Calculated properties

r²SCAN run on orthorhombic Na3CH2Cl3 (space group Cmme, no. 67) finished: calculated min. direct gap = 5.96 eV